Calculated properties

Task: estimate the PBEsol result for Ti3SrBa2O9 (Cmmm) (remark: doubtful: it includes the strain energy of another functional's geometry).
Answer: formation energy per atom -3.3 eV/atom

Q: What does MACE-MPA-0 (machine-learned potential) give for TiNbSe4 (Pmn21)?
A: The formation energy per atom is -0.8 eV/atom.

Q: What does PBE give for WRb2I6 (Fm-3m)?
A: The formation energy per atom is -0.8 eV/atom.

Q: What does revPBE give for Nb3TaN4 (P-6m2) (remark: doubtful: it includes the strain energy of another functional's geometry)?
A: The formation energy per atom is -1.0 eV/atom.

Task: estimate the rSCAN result for Al2Sc2YN5 (R3m) (remark: doubtful: it includes the strain energy of another functional's geometry).
Answer: formation energy per atom -1.7 eV/atom

Q: What does r2SCAN give for Hf5ZrC6 (C2/m)?
A: The formation energy per atom is -1.2 eV/atom.

Task: estimate the LDA result for TaNbLi2O6 (R3).
Answer: formation energy per atom -2.9 eV/atom

Q: What does WC give for InCsTe3 (P21/c) (remark: doubtful: it includes the strain energy of another functional's geometry)?
A: The formation energy per atom is -0.5 eV/atom.

Q: What does PW91 give for In5BN4P2 (P3m1) (remark: doubtful: it includes the strain energy of another functional's geometry)?
A: The formation energy per atom is 0.1 eV/atom.

Task: estimate the LDA result for ScAuO2 (P4/mmm).
Answer: formation energy per atom -1.6 eV/atom

Task: estimate the LDA result for AlGaSe3 (Cm).
Answer: formation energy per atom -0.7 eV/atom

Task: estimate the PBEsol result for Re7Cr3 (P3m1).
Answer: formation energy per atom 0.2 eV/atom